Computed values

| compound | system | method | Bader charge of the reacting Al atom at the transition state [e] | Bader charge of the reacting F atom at the transition state [e] | Bader charge of the reacting H atom at the transition state [e] |
|---|---|---|---|---|---|
| 6-coordinate surface site on α-AlF3(01-12) | ligand transfer F* + Hacac → acac* + HF, which hands acac to a top Al atom (originally bonded to 6 F), 1.92 nm² cell | r2SCAN+rVV10 | 2.67 | -0.79 | 0.72 |